{"formula": "melt-quenched amorphous InGaZnO4 (quench rate 3 K/ps)", "case": "O atom (bonded to 2 In and 3 Zn; to 2 In and 2 Zn without the defect; 2.77 Å from the defect) at an O vacancy (charge 0; the missing O was bonded to 1 In, 1 Ga and 2 Zn; nearest metals Zn at 1.4 Å, Zn at 1.7 Å, In at 2.3 Å, Ga at 2.7 Å and Ga at 3.1 Å)", "xc": "r2SCAN", "remark": "such values missed their lab check; a learned potential made the glass; includes a lasting rearrangement of the glass", "quadrupole coupling C_Q of ¹⁷O [MHz]": -1.55, "field-gradient asymmetry η": 0.33}